Calculated properties

Task: estimate the rev-vdW-DF2 result for substitutional Zr at the W site 5.1 Å below the Si-terminated (112) surface of tetragonal WSi2 (remark: this method missed its lab check on pure metals).
Answer: E_sub (Zr replacing W, solid Zr and W as references) 0.28 eV

Task: estimate the HISS + one-dimensional multiphonon theory with HSE06 coupling result for Ru incorporated on the Ti sublattice (Ru_{Ti}) in tetragonal strontium titanium trioxide (I4/mcm) (spin state with total moment 3 μB for defect charge +1 and 2 μB for defect charge 0) (remark: depends on the cell's size; may include a distortion of the host itself; depends on where the coupling is taken; such values missed their lab check badly, and real capture can be far faster).
Answer: direct multiphonon hole capture cross-section at 300 K, charge state 0 1.4e-19 cm²

Q: What does r2SCAN+rVV10 give for the reaction Si-F + H2S → Si-SH + HF of one molecule with one Si-F bond in FSG dielectric (SiOF) with [F] = 7 at.% (Si36F8O68) (at one 1.58 Å bond picked for a low transition state and for a low product, with the attacked Si bonded to 1 F and 3 O, and the leaving F to 1 Si) (remark: barely checked against measurements; the glass is a bond-switching model; probably about 0.2 eV too low, to judge by coupled cluster on molecules)?
A: The saddle-point energy (isolated molecule + pristine glass taken as zero) is 1.46 eV and the ETS − E(lowest state of the molecule beside the bond) is 1.86 eV.

Q: What does rev-vdW-DF2 give for Sc-doped stepped Rh(211) (one dopant atom on the Rh site 4.5 Å below the surface) (remark: this method missed its lab check on pure metals)?
A: The E_sub (Sc replacing Rh, solid Sc and Rh as references) is -1.89 eV.

Task: estimate the r2SCAN+rVV10 result for the reaction Sn-O + H2O → Sn-OH + H-O of one molecule with one Sn-O bond in amorphous SnO2 (at one 2.05 Å bond picked as typical, with the attacked Sn bonded to 6 O, and the leaving O to 3 Sn at angles of 102° and 130° to the bond, at the transition state) (remark: a learned potential made the glass; other bonds change too; the attacked bond doesn't fully break).
Answer: imaginary-mode wavenumber with the rest of the host held rigid 144 cm^-1, Sn–O distance (attacked atom to leaving atom) 2.59 Å, distance between the attacked Sn and the O of the molecule 2.55 Å, separation of the migrating hydrogen from the molecule-derived oxygen 1.39 Å and distance between the leaving-group oxygen and the transferring hydrogen 1.05 Å

Task: estimate the HSE06 on r2SCAN+rVV10 geometries result for polar orthorhombic (Pca21) ZrO2 with Ga on 6.25% of the cation sites and compensating vacancies on 1.56% of the O sites (epitaxially strained to the (111) plane of the polar phase at 0% biaxial strain, in its own lowest-energy orientation, single Zr30Ga2O63 SQS) (remark: not checked against measurements).
Answer: energy relative to the polar orthorhombic Pca2_1 film 0.0 meV per formula unit

Q: What does PBEsol on HSE06 geometries give for Mn incorporated on the Al sublattice (Mn_{Al}) in alpha-aluminum(III) oxide (charge 0, spin 2, about C1 symmetry, nucleus: Mn with 6 O at 1.88 to 2.08 Å, part of the defect and with the most spin)?
A: The local spin population from Voronoi analysis is 3.585 electrons.

Task: estimate the binary-encounter-Bethe (BEB) theory on G0W0 levels//ωB97X-D3(BJ) result for gaseous Rh(SiH3)(CO)4 (name: tetracarbonyl(silyl)rhodium) (remark: not checked against measurements).
Answer: 10 eV total electron ionisation (EI) cross-section 0.237 Å², 12 eV total electron ionisation (EI) cross-section 1.10 Å², 15 eV total electron ionisation (EI) cross-section 2.95 Å², 20 eV total electron ionisation (EI) cross-section 7.01 Å², 30 eV total electron ionisation (EI) cross-section 13.9 Å² and 50 eV total electron ionisation (EI) cross-section 19.9 Å²

Q: What does DFT-r2SCAN give for an O atom (bonded to 2 Ga and 1 Zn; 2.84 Å from the defect) at an O vacancy holding two H (charge +2; as one H on metal and a hydroxyl; the missing O was bonded to 1 In and 2 Ga; nearest metals Ga at 1.9 Å, In at 2.1 Å, Ga at 2.5 Å, In at 3.1 Å and Ga at 3.5 Å) in amorphous 2:3:1 indium-gallium-zinc oxide (remark: such values missed their lab check; a learned potential made the glass)?
A: The C_Q (e²qQ/h) of ¹⁷O is 5.58 MHz and the EFG asymmetry parameter η is 0.25.

Q: What does DFT-r2SCAN give for the vacancy–H complex (V_{As}–H_{i}) in cubic aluminium arsenide (charge 0, C2v symmetry, atom: the defect's H, with 2 Al as neighbours) (remark: the cell may be too small; may depend on the cell's size and k-points)?
A: The Al–H–Al bond angle is 165 °.

Task: estimate the DFT-r2SCAN result for an O atom (bonded to 1 In and 2 Ga; 2.71 Å from the defect) at an O vacancy holding one H (charge -1; as H on metal; the missing O was bonded to 1 In and 2 Ga; nearest metals In at 1.5 Å, Ga at 2.1 Å, Ga at 2.1 Å, In at 3.2 Å and Ga at 3.4 Å) in amorphous In-Ga oxide (In:Ga = 2:1) (remark: not checked against measurements; a learned potential made the glass; the structure isn't a minimum in HSE06; it may ionize in a larger cell; metals trap two of the electrons, and in HSE06 such forms are almost never as stable as charge +1; without the cell's charged background, about 0.2 eV higher per unit of positive charge; with the core hole its sign may differ).
Answer: initial-state O 1s core-level binding energy shift relative to the O average in the defect-free film -0.59 eV and O 1s binding energy shift without final-state effects, relative to the same atom in the absence of the defect 0.06 eV

Q: What does r2SCAN on HSE06 geometries give for Ir incorporated on the Ga sublattice (Ir_{Ga}) in beta-gallium sesquioxide (C2/m) (charge +2, spin 1, on the Ga site with 6 O at a mean 2.00 Å, about Cs symmetry, nucleus: Ga with 4 O at 1.82 to 1.90 Å, 3.41 Å from the atom with the most spin, mean of 2 alike) (remark: the isotropic part lacks core polarization; in a test radical the isotropic part was over 25% off the all-electron value)?
A: The ⁶⁹Ga isotropic hyperfine coupling is -8.96 MHz and the axial hyperfine coupling constant b of ⁶⁹Ga (with A∥ = a + 2b) is 0.88 MHz.

Q: What does DFT-r2SCAN give for interstitial Pt in amorphous Ru50Ti50 (inserted into the largest voids, then relaxed, average over sites) (remark: a learned potential made the glass)?
A: The Pt Bader charge at the local minimum is -1.45 e, the Bader atomic volume of Pt in the relaxed resting position is 21.0 Å^3, the local magnetic moment of Pt in the relaxed position is 0 μB and the d_min(Pt–X) at rest, X = any neighbouring atom is 2.49 Å.

Task: estimate the DFT-HSE06 result for a Ge dangling bond (backed by three Ge) near the interface of GeO2 on Ge(111) (1.0 Å into the Ge from interface 1, total charge 0, reaction: Ge• + H2 → Ge-H + H) (remark: one path at one site in one model; the released atom ends up bonded, not free; may include a change elsewhere in the stack; not checked against measurements).
Answer: activation energy of the reverse reaction 0.96 eV

Task: estimate the r2SCAN on r2SCAN+rVV10 geometries result for Cl-doped 2H-WSe2 (P63/mmc, 6.25% of Se sites substituted, 2.0×10²¹ cm⁻³) (periodically doped bulk layered solid, neutral dopants, cell held at the pristine r2SCAN+rVV10 size and shape, no spin-orbit interaction) (remark: the same calculation in HSE06 missed its lab check).
Answer: optical effective mass m*_opt from rigidly filling the undoped host's conduction band with as many electrons 0.635 m₀ and ħω_p (unscreened, undoped host in the RBA, equal electron density) 2.09 eV

Q: What does PBEsol ΔSCF on r2SCAN+rVV10 geometries give for a C atom (in C3H9O4Si; bonded to 2 H, O and C) of the adsorbed product of the step O-SiHMe(OEt)* + O3 → O-SiMe(OEt)(OOOH)* (earlier: SiHMe(OEt)2 binds at O-H and loses OEt as EtOH) on low-cristobalite SiO2 (101) facet terminated by single silanols at 4.9/nm² (adsorbed at a surface density of 0.61 × 10¹⁴ per cm²) (remark: not checked against measurements; the product may have lower forms)?
A: The core-level C 1s binding-energy shift (relative to C bonded to 2 H, O and C in gaseous SiHMe(OEt)2) is 0.21 eV.

Task: estimate the r2SCAN with semicore states result for an O atom (bonded to 4 In at 2.17 to 2.23 Å) in In-Zn-O in the amorphous phase (In:Zn at. ratio 2:1) (quenched sample no. 3, free of defects) (remark: such values missed their lab check; a learned potential made the glass; the sign means little, as η is near 1).
Answer: C_Q (e²qQ/h) of ¹⁷O 2.25 MHz

Q: What does DD-PBE0 on HSE06 geometries give for the Mg–O complex (Mg_{Si}–O_{i}) in 4H-carborundum (4H polytype, charge +1, spin 1/2, on the quasi-cubic site of Si, about C1 symmetry, nucleus: C with 4 Si at 1.87 to 1.90 Å, 2.85 Å from the atom with the most spin)?
A: The isotropic ¹³C hyperfine coupling constant is 11.7 MHz, the anisotropic ¹³C HFC A_aniso (A∥ = A_iso + 2A_aniso) is 7.23 MHz and the local spin population from Voronoi analysis is 0.065 electrons.

Task: estimate the PBEsol ΔSCF on r2SCAN geometries result for the Sc–Be complex (Sc_{Ga}–Be_{i}) in wurtzite gallium mononitride (P6_3mc) (charge +2, atom: N with 1 Be at 1.63 Å, 3 Ga at 2.02 to 2.03 Å and 1 Sc at 2.16 Å, 1.6 Å from the defect) (remark: such values missed their lab check).
Answer: binding-energy shift of the N 1s photoemission peak from its position in the defect-free material 1.08 eV

Task: estimate the RPBE//rev-vdW-DF2 result for H2(ads) on (Al,Ir)-terminated IrAl(110) with Cl preadsorbed at 7.8 nm⁻² (simulation cell of 1.02 nm² in the surface plane) (remark: the same calculation in rev-vdW-DF2 missed its lab check on clean surfaces; it may split as it lands).
Answer: adsorption energy relative to that on the clean surface (positive = destabilized) 0.00 eV

Task: estimate the rev-vdW-DF2 result for an adlayer of atomic Ir on Ir(100) (1.19 nm² cell) (remark: not checked against measurements; lies above a mixture of thinner and denser layers in rev-vdW-DF2).
Answer: E_f per adsorbate at 2.5 nm⁻² (average, referenced to bulk Ir) 0.44 eV, E_f per adsorbate at 5.0 nm⁻² (average, referenced to bulk Ir) 0.32 eV, E_f per adsorbate at 7.6 nm⁻² (average, referenced to bulk Ir) 0.22 eV and E_f per adsorbate at 10.1 nm⁻² (average, referenced to bulk Ir) 0.12 eV

Task: estimate the rev-vdW-DF2 result for the band of the W-O stretch of OH bonded to Ga and W (mixed with the bend of OH bonded to Ga and In; one mode per cell) at the reacting site before the step O-H* + O-WF5* → (O)2WF4* + HF (earlier: WF6 binds at O-H and loses F as HF) on amorphous InGaZnO4 surface carrying 6.9 × 10¹⁴ OH/cm² (lateral cell size 1.2 nm²) (remark: such values missed their lab check in r2SCAN+rVV10; one small patch, and a learned potential made the glass).
Answer: harmonic frequency 470 cm^-1

Task: estimate the LAK on r2SCAN geometries result for GaN:Pb (P63mc, [Pb] = 1.2×10²¹ cm⁻³, 2.78% of Ga sites) (periodic neutral impurities, r2SCAN lattice of the undoped host, spin-orbit coupling neglected) (remark: not checked against measurements).
Answer: calculated average energy of the spin-majority Pb s gap state, referenced to the valence-band maximum 2.08 eV, calculated lower edge of the majority-spin Pb s in-gap level relative to the valence band maximum 1.77 eV, calculated upper band edge of the in-gap Pb s level (majority spin) above the VB edge 2.15 eV, occupation of the Pb s level in the gap, majority spin 100 % and on-site Pb contribution to the majority-channel Pb s state in the forbidden gap 32 %

Q: What does ωB97M-V//ωB97X-D3(BJ) give for gaseous CoCp(CO)(NCMe)⁺ (cation of: (acetonitrile)(carbonyl)(cyclopentadienyl)cobalt)?
A: The spin multiplicity of the lowest electronic state is 2.